r2SCAN+rVV10 predicts that Sn-doped polar orthorhombic ZrO2 (Pca2₁) with Sn on 25% of cation sites (cell and ions relaxed to zero stress, single Zr24Sn8O64 SQS cell) has a ⟨Z*⟩ of Sn of 4.52 e, a ⟨Z*⟩ of Zr of 5.32 e and a ⟨Z*⟩ of O of -2.56 e.
r2SCAN+rVV10 predicts that an isolated slab with 6 metal-atom layers built from bulk ferroelectric Pca21 HfO2 in the (001) orientation (c as the polar axis, biaxial strain of -3%, OH⁻/H⁺ adsorbed on the positive/negative polar surfaces, 1 each per 25 Å²) (remark: not checked against measurements) has an average M–O_2c bond length on the positive polar face of 1.98 angstrom, a mean net Bader charge of O coordinated to 2 metal atoms at the positive polar face of -1.28 e, an average M–O_4c bond length on the positive polar face of 2.17 angstrom, a mean net Bader charge of O coordinated to 4 metal atoms at the positive polar face of -1.34 e, a ⟨d(M–OH)⟩ for μ_2-OH on the P+ face of 2.19 angstrom and an average net Bader charge of 2-fold cation-coordinated OH at the positive polar surface of -0.69 e.
r2SCAN+rVV10 predicts that the reaction Zr-O + H2O → Zr-OH + H-O of one molecule with one Zr-O bond in amorphous ZrO2 (at one 2.05 Å bond picked as typical, with the attacked Zr bonded to 7 O, and the leaving O to 3 Zr at angles of 98° and 140° to the bond) (remark: a learned potential made the glass; other bonds change too) has a ZPE(pre-reaction complex) − ZPE(free molecule) − ZPE(empty glass) of 0.14 eV.
r²SCAN predicts that O at a vacancy trap on the Hf sublattice of hafnium nitride (HfN) (Fm-3m) (remark: not checked against measurements; a site further from the vacancy may bind it more) has a log₁₀ cv for 50% O trapping at 100 °C (cv in vacancies per host atom) of -2.0, a log₁₀ cv for 50% O trapping at 400 °C (cv in vacancies per host atom) of -1.6 and a log₁₀ cv for 50% O trapping at 800 °C (cv in vacancies per host atom) of -1.4.
optB88-vdW//rev-vdW-DF2 gives Si3H8 adsorbed on the TiSi2 (131) facet terminated by silicon and titanium (C54 structure, a axis shortest, c axis longest) (remark: the same calculation in rev-vdW-DF2 missed its lab check) an energy of adsorption (negative = exothermic) of -1.89 eV and a formation energy w.r.t. SiH4(g) + H2(g) of -1.69 eV.
r2SCAN+rVV10 predicts that an inhibitor layer of butanal (bound by butanal → C4H7O* + ½ H2) on Mo(110) (clean surface) (1.54 nm² surface unit cell) (remark: this method missed its lab check on layers' densities and losses) has a ΔE per molecule added, θ = 4.6 → 5.2 nm⁻² of -1.01 eV, a ΔE per molecule added, θ = 5.2 → 5.9 nm⁻² of -0.49 eV and a ΔE per molecule added, θ = 5.9 → 6.5 nm⁻² of 0.23 eV.
RPBE//rev-vdW-DF2 gives the reaction CH2C(CH)O* + O* → CH2C(C)O* + OH* on Pt(111) (remark: not checked against measurements) a ΔrE for separately adsorbed species of -0.08 eV.
CCSD(T)//ωB97X-D3(BJ) gives e + SiCl(NH2)3 → Cl + Si(NH2)3+ + 2e (dissociative ionization, gas phase) (remark: not checked against measurements) a 0 K thermochemical limit for the reaction of 10.47 eV.
binary-encounter-Bethe (BEB) theory on Hartree-Fock orbitals with an ωB97M-V threshold gives gaseous BH2(OSiMe3) (name: (trimethylsiloxy)borane) (remark: not checked against measurements) a maximum total ionisation cross section by electron impact of 15.2 Å² and an E(σ_max) for electron-impact ionization of 76 eV.
HISS gives Cl on O's site in amorphous In-Ga-Zn oxide (In:Ga:Zn = 1:2:1) (at an O site originally bonded to Ga at 1.85 Å, Zn at 1.94 Å, In at 2.27 Å, Fermi level at the conduction band minimum, against ½Cl2 and ½O2) (remark: a learned potential made the glass; not checked against measurements; one site in one model) an energy of formation for charge state +1 of 1.61 eV and an energy of formation for charge state -1 of 2.53 eV.
r²SCAN predicts that a Zn atom (bonded to 4 O; 3.43 Å from the defect) at an O vacancy holding one H (charge +1; as H on metal; the missing O was bonded to 1 In and 3 Zn; nearest metals Zn at 1.8 Å, Zn at 2.0 Å, In at 2.2 Å, Zn at 2.6 Å and Ga at 3.3 Å) in a-InGaZnO4 (remark: such values missed their lab check; a learned potential made the glass) has a ⁶⁷Zn quadrupole coupling constant (C_Q) of 19.4 MHz and a quadrupole asymmetry parameter η of 0.20.
B2GP-PLYP-D3(BJ)//ωB97X-D3(BJ) gives the gas-phase dissociative ionization e⁻ + GaBr3(OMe2) → GaBr3 + Me2O⁺ + 2 e⁻ (remark: not checked against measurements) a 0 K thermochemical limit for the reaction of 10.86 eV.
HSE06 ΔSCF on r2SCAN geometries predicts that an In atom (with a share of the trapped electrons; neighbours O at 2.08, 2.11 and 2.12 Å; nearest metal In at 2.76 Å; 3.77 Å from the defect) at interstitial H (charge -1; as a hydroxyl; nearest metals Zn at 2.4 Å, Zn at 2.4 Å, Ga at 3.1 Å, In at 3.4 Å and Ga at 3.4 Å) in amorphous In-Ga-Zn oxide (In:Ga:Zn = 1:1:4) (remark: not checked against measurements; a learned potential made the glass; metals trap two of the electrons, and in HSE06 such forms are almost never as stable as charge +1; without the cell's charged background, about 0.2 eV higher per unit of positive charge) has an In 3d core-level shift (CLS) from the mean In binding energy in the pristine film of -0.35 eV.
r²SCAN gives interstitial B in wurtzite GaN (P63mc) a r_min(B–N), charge state q = +3 of 1.51 angstrom, a r_min(B–N), charge state q = +1 of 1.28 angstrom, a r_min(B–N), charge state q = 0 of 1.32 angstrom and a r_min(B–N), charge state q = -1 of 1.39 angstrom.
r2SCAN+rVV10 gives an O atom (in C6H5CoO; bonded to C, and to W of the surface) of the adsorbed product of the step CoCp(CO)2 → Co(C5H5)(CO)* + CO* on bare W(110) slab (adsorbed at a surface density of 0.88 × 10¹⁴ per cm²) (remark: the product may have lower forms) a r(O-C) of 1.32 angstrom, an adsorbate–surface O–W bond length of 2.07 angstrom and a vertical distance above the highest heavy atom of the adsorbate-free surface of 2.1 angstrom.
r2SCAN-D4/SMD//B3LYP-D4 gives aqueous Ge–Ge hydrolysis of the germanium model cluster GeH(GeH3)(OH)–GeH3 (3 additional explicit water molecules, pure water, direct pathway without an adduct) (remark: this method missed its lab check; the change with temperature is unreliable; ωB97M-V's barriers for Ge and SiGe are far above those from measured etch rates) a log10 of the Eyring rate constant per bond (s⁻¹) in pure water at 80 °C of -8.6 and a log10 of the Eyring rate constant per bond (s⁻¹) in pure water at 160 °C of -6.0.